{"formula": "hexagonal YAgSn", "sg": "P63mc", "case": "+1.2% biaxial strain in the (0001) plane", "xc": "DFT-PBEsol", "near-Fermi-level density of states (DOS, window half-width ≈ 0.2 eV) [states/eV per atom]": 0.180, "total energy per atom referenced to zero strain [meV per atom]": 3.937, "average in-plane stress (σ_xx + σ_yy)/2 (tensile > 0) [GPa]": 2.257}